optPBE-vdW run on MgO6Sc2Si (space group P-6m2, #187) finished: electron effective mass m* = 0.64 m_e
EAM (force field) run on Ag7Pd2 (space group I4/mmm) (remark: without LO-TO splitting) finished: highest phonon wavenumber at q = 0 (without LO–TO splitting) = 181 cm-1
SevenNet-0 (machine-learned potential) run on BaCa2CdSi2O8 (space group P-3m1) finished: lowest q = 0 optical phonon frequency ν_opt (minus sign if imaginary) = -190.3 cm-1
PET-OMat-S (machine-learned potential) run on Al4PbPt (space group P4/mmm, #123) (remark: doubtful: it relaxed to a cell whose proportions differ from the given one's by over 8%) finished: volume per atom = 21.3 Å^3/atom